According to PBEsol on r2SCAN+rVV10 geometries, a vacuum-separated ZrO2 (110) slab containing 6 cation planes and constructed from the tetragonal structure (space group P42/nmc) (indexed on a 3.6 × 3.6 × 5.2 Å cell, with 1 × (O replaced by 2 Cl) on each face per 26 Å² cell) (remark: not checked against measurements) has a bulk energy difference ΔE, parent phase minus monoclinic (P21/c) phase of 78.7 meV per cation.
At the r2SCAN+rVV10 level, a freestanding Hf0.5Zr0.5O2 membrane with (001) faces and 6 cation layers, derived from the polar oIII polymorph (Pca2_1) (polar axis c, Hf and Zr in alternate planes, with 2 × (F⁻ added on the positive face and O replaced by F on the negative face) per 26 Å² cell, faces named by its polarization as cut) (remark: not checked against measurements) shows a bulk energy difference ΔE, parent phase minus monoclinic (P21/c) phase of 39.3 meV per cation.
According to one-shot HSE06 on r2SCAN+rVV10 orbitals and geometries, a freestanding HfO2 membrane with (111) faces and 5 cation layers, derived from the polar oIII polymorph (Pca2_1) (polar axis c, with 2 × (OH⁻ added on the positive face and H⁺ added on the negative face) per 45 Å² cell) (remark: not checked against measurements) has a bulk energy difference ΔE, parent phase minus monoclinic (P21/c) phase of 71.9 meV per cation.